- Ag<sub>3</sub>Al<sub>5</sub> in P4mm, neutral aluminum-on-silver antisite defect (AlAg) (site 2 of 3), calculated in a cell of 32 atoms: HSE06 hybrid DFT DOS near E<sub>F</sub> (about ±0.4 eV) 0.283 states/eV per atom
- In<sub>3</sub>Ga<sub>3</sub>S<sub>8</sub> in Imm2: HSE06 hybrid DFT DOS near E<sub>F</sub> (about ±0.4 eV) 0.246 states/eV per atom
- cubic strontium titanium oxide in Pm-3m, indium dopant on a strontium site (InSr), on 1 of 8 sublattice sites: PBEsol+SOC net spin magnetic moment per cell 0.999 μB, max. atomic spin moment m<sub>s</sub> 0.436 μB, maximum absolute site-resolved orbital moment m<sub>orb</sub> 0.000 μB
- LaCoN<sub>3</sub> in C2/m, iron dopant on a cobalt site (FeCo), Fe doping level: 12.5%: r2SCAN meta-GGA (remark: doubtful) lattice parameter along the a axis 10.73 Å, unit cell dimension b 4.040 Å, c-axis lattice parameter 7.452 Å, average distance from the dopant site to its 3 nearest neighbors 1.793 Å, relative change in mean atomic volume 0.141 %
- Ti4CrWGa4 in P4/m: TM formation enthalpy -0.36 eV per atom
- Zr3Ti3GaSb2 in P-62m: r2SCAN meta-GGA V/N 19.9 Å³ per atom
- YPtAg2 in I4/mmm, (100) surface, 8.0 Å film: r2SCAN+SOC DOS near E<sub>F</sub> (about ±0.2 eV) 0.499 states/eV per atom
- AsS<sub>2</sub> in C2, atomically thin sheet, number of layers: 2: HISS average electron effective mass 0.90 m_0
- Rh<sub>2</sub>Pt<sub>5</sub> in C2/m: r2SCAN meta-GGA formation enthalpy -0.01 eV per atom
- CsRbPdS<sub>2</sub>(100) surface in Imm2, 11.0 Å thick film: HSE06 hybrid DFT avg. NN distance r<sub>NN</sub> 2.693 Å, slab thickness between the outermost nuclei 10.13 Å, minimum distance between any two atoms 2.079 Å
- Cd4ZnTe5 in I-4, (100) surface, 10.1 Å film: HSE06 hybrid DFT avg. NN distance r<sub>NN</sub> 2.691 Å, slab thickness between the outermost nuclei 9.628 Å, minimum distance between any two atoms 2.563 Å
- MgHf<sub>5</sub>Ir<sub>6</sub>(001) surface in Immm, 19.6 Å thick film: r2SCAN meta-GGA DOS near E<sub>F</sub> (about ±0.2 eV) 0.558 states/eV per atom
- Sn<sub>7</sub>Si<sub>5</sub> in Pm, neutral tin-on-silicon antisite defect (SnSi) (site 4 of 5), calculated in a cell of 24 atoms: r2SCAN meta-GGA avg. 1NN radial relaxation around the defect (+ outward, − inward) 0.146 Å, max. displacement of host atoms 0.170 Å
- Ta<sub>5</sub>In in C2/m, molybdenum dopant on a tantalum site (MoTa) (site 1 of 3), on 1 of 20 sublattice sites: HSE06 hybrid DFT energy of substitution 0.01 eV
- InGaP<sub>2</sub> in P1, silicon dopant on a gallium site (SiGa) (site 2 of 2), on 1 of 8 sublattice sites: r2SCAN meta-GGA lattice parameter along the a axis 4.050 Å, unit cell dimension b 6.904 Å, c-axis lattice parameter 6.933 Å, average distance from the dopant site to its 4 nearest neighbors 2.297 Å, relative change in mean atomic volume -0.154 %
- Ni3In in P63/mmc, Au substituting for Ni, 1 in 18: r2SCAN+rVV10 (remark: doubtful) spin polarization around the Fermi energy -38.34 %, net spin magnetic moment per cell 3.961 μB